r2SCAN+rVV10 gives the reaction Si-CH3 + HCl → Si-Cl + CH4 of one molecule with one Si-CH3 bond in amorphous hydrogenated silicon carbide (a-SiC:H) containing 42 at.% hydrogen (Si₄₀C₄₄H₆₀ model) (at one 1.89 Å bond picked for a low product, with the attacked Si bonded to 4 C, and the leaving C to 3 H and 1 Si at angles of 104°, 109° and 122° to the bond, in the product) (remark: the glass is a bond-switching model) a QTAIM charge of the attacked Si center of 2.80 e and a net atomic charge of the molecule's Cl from Bader analysis of -0.78 e.
TASK gives V_O near the a-HfO₂/1L-WSe₂ interface (3.5 Å into the amorphous HfO2 from interface 2, at a site bonded to 4 Hf) (remark: one site in one model; one charge is only metastable; not converged with the cell's size; a lower structure may be missing; the same calculation in HSE06 missed its lab check) an energy separation from the monolayer WSe₂ VBM up to the (+2/+1) transition level of 2.32 eV.
RPBE ΔSCF on r2SCAN+rVV10 geometries predicts that an F atom (bonded to Ti of the surface; one of 2 alike) of reacted XeF2 (split into Xe (on Ti) and 2 × F (on Ti)) on pristine (001) facet of C54-type TiSi₂ (coverage 0.64 per nm²) (remark: its lab check passed, but had no case like this; the thin slab distorts; the surface is metastable, as it has a lower form; other products may be lower) has a F 1s BE (vs. E_F, one-point calibration to experiment) of 683.74 eV.
PBEsol gives Ru5/Ta(110) (lowest form found, unreacted with the surface) (remark: the same calculation in r2SCAN+rVV10 missed its lab check) a binding energy per atom relative to isolated adatoms (positive = bound) of -0.06 eV, a binding energy of one atom to the rest of the adsorbed cluster, relative to an isolated adatom (positive if bound) of -0.07 eV, an energy per atom relative to the bulk metal of 0.09 eV, an E_bind per atom, free-atom reference (positive = stable) of 7.67 eV and a binding energy relative to separate adsorbed clusters of 3 and 2 atoms (positive if bound) of 0.14 eV.
ωB97M-V/SMD//B3LYP-D4 predicts that the second transition state in the aqueous cleavage of the Si-N bond of Si(NH2)(OH)2-NH2 (a cluster model of silicon nitride) by acid hydrolysis with H3O⁺ (3 further explicit waters, etchant at 1 mol/L, associative path; at this point: H transfer) has a Si-N WBO (bond to leaving group) of 0.43, an IAO partial charge of the central Si of 1.82 e and a net atomic charge of the leaving N from IAO population analysis of -0.77 e.
r2SCAN ΔSCF on r2SCAN+rVV10 geometries predicts that an As atom (bonded to 3 H, and to Ni of the surface) of intact adsorbed AsH3 on clean NiAl(110) slab (coverage 1.08 per nm²) (remark: its lab check passed, but had no case like this; its calibration, in a metal, may not carry over; at best metastable, as a reacted form is lower) has an As 3d5/2 BE (vs. E_F, one-point calibration to experiment) of 42.65 eV.
r2SCAN with semicore states predicts that a Zn atom (bonded to 4 O at 1.89 to 2.11 Å) in amorphous InGaZnO4 of low density (4.75 g/cm³) (defect-free, quenched sample 4) (remark: such values missed their lab check; a learned potential made the glass) has a ⁶⁷Zn quadrupole coupling constant (C_Q) of -31.5 MHz.
DD-PBE0 on HSE06 geometries gives a Vac(Si) center in HfSiO₄ (I4₁/amd, no. 141) (charge -3, spin 1/2, about Cs symmetry, nucleus: Si with 4 O at 1.62 to 1.63 Å, 3.73 Å from the atom with the most spin) (remark: this charge is never the stable one; the isotropic part lacks core polarization) an isotropic hyperfine constant a(²⁹Si) of -25.8 MHz and an anisotropic ²⁹Si hyperfine constant b (A∥ = a + 2b) of -2.77 MHz.
r2SCAN molecular dynamics predicts that one impact of a neutral 6.8 eV Xe atom on Pt(111) without adsorbates (incident at 45° from the normal, on a line that passes 0.88 Å from Pt at the top and 1.29 Å from Pt at the top, slab at 0 K) (remark: not checked against measurements; one trajectory, not a mean) has a kinetic energy of the reflected xenon atom of 3.23 eV, a kinetic energy of reflected xenon normalised to its impact energy (E/E_0) of 47.5 %, an angle of reflection θ_r of Xe relative to the normal of 47 ° and an angular deflection of the scattered xenon from its initial direction of 90 °.
rev-vdW-DF2 predicts that the band of the Hf-Cl stretch of Cl bonded to Hf (one mode per cell) at the reacting site before the step O-H* + (O)2HfCl2* → (O)3HfCl* + HCl (earlier: HfCl4 binds at O-H and loses Cl as HCl, then the grafted group loses Cl as HCl to another O-H) on amorphous SiO₂ surface model (OH coverage = 4.1 nm⁻²) (1.5 nm² cell) (remark: not checked against measurements; one small patch, and a learned potential made the glass; less sure, as it couples to atoms that were held) has an I_IR per cell (E ⊥ surface) of 44 km/mol.
CCSD(T)//ωB97X-D3(BJ) gives dissociative electron attachment to gas-phase AlH₂(SH) producing AlH₂⁻ and SH (remark: not checked against measurements) a thermochemical reaction threshold ΔE(0 K) of 3.01 eV.
r2SCAN+rVV10 predicts that MoOF4 adsorbed on a full inhibitor layer of acetic acid (bound by AcOH + NH2* → C2H3O2* + NH3; 4.3 per nm²), less one molecule per cell, on amorphous Si3N4 with 4.3 NH2 and 4.3 NH per nm² (1.16 nm² cell) (remark: not checked against measurements; one patch of a glass that a learned potential made; the slab has a lower form) has a molecular ΔE_ads (negative for binding) of -1.27 eV.